First-principles data

With r²SCAN+U, we obtain for Y24Cu7RuO48 (space group P1) a volume per atom of 13.0 Å³/atom. Calculations on a Ti2Ni3Zn(10-12) slab (space group P6_3/mmc) with DFT-r2SCAN yield a workfunction of 3.85 eV. Calculations on Ca2AlF7 (space group Pnma) with r²SCAN+U ΔSCF yield a Stokes shift ΔS for Ce³⁺ ions of 0.15 eV. Calculations on antimony telluroiodide (SbTeI) (space group P3m1) with r²SCAN+D4 yield a K0 of 20 GPa. With DFT-PBEsol, we obtain for a Mg7CrTa16O48(010) slab (space group Fmmm) an E_surf of 1.12 J/m². With DFT-r2SCAN, we obtain for Y2AlGe3 (space group Pnma) a mean formation energy of a set of vacancies of 0.65 eV. Calculations on ZnIn2SnP4 (space group I-42m) with DFT-r2SCAN yield a ρ of 4.62 g/cm3, a signed distance to the hull of all other phases (positive above) of 7 meV atom⁻¹ and a cohesive energy Ec of 3.20 eV atom⁻¹. With DFT-r2SCAN, we obtain for a TaFe2B2(102) slab (space group Pmc2_1) an E_surf of 2.70 J/m². Measurements on CaZn2As2 (P-3m1) find a density of 5.06 g/cm³ (CaAl2Si2 type, X-ray density, X-ray diffraction). With DFT-HSE06, we obtain for CaZn2As2 (space group P-3m1) a computed min. direct gap of 1.23 eV, a ρ of 5.04 g/cm3 and a signed distance to the hull of all other phases (positive above) of -99 meV atom⁻¹. Calculations on a Bi2AsTe(10-11) slab (space group R-3m) with r²SCAN+rVV10 (remark: perhaps lowered by a distortion) yield an E_surf of 0.35 J/m². With G0W0@r²SCAN (with r²SCAN's spin-orbit coupling added), we obtain for barium magnesium niobate (Ba3MgNb2O9) (space group P6_3/mmc) a computed Eg^dir (G0W0+SOC) of 5.14 eV and a lowest direct bandgap relative to the fundamental bandgap (one-shot GW with spin-orbit interaction) of 0.00 eV. With band alignment in G0W0 (on r²SCAN's bands), we obtain for a CdBe4Te5(1110) slab (space group I-4m2) a G0W0 ionization potential of 6.10 eV and a depth of the G0W0 conduction band minimum below the vacuum level at the most stable surface of 3.18 eV. With r²SCAN+U, we obtain for Sr7YCu8O16 (space group I4/mmm) a volume per atom of 13.0 Å³/atom. With r²SCAN+rVV10, we obtain for Sr4Ni (space group Cmcm) an E_f of 0.03 eV atom⁻¹. With r²SCAN+rVV10, we obtain for N6S5 (space group C2/c) an E_f of 0.64 eV atom⁻¹. With DFT-r2SCAN, we obtain for Fe6CoAl (space group R3m) a ρ of 7.44 g/cm3, a signed distance to the hull of all other phases (positive above) of 14 meV atom⁻¹, a cohesive energy Ec of 4.69 eV atom⁻¹ and a density of states at the Fermi level of 0.48 per eV per atom.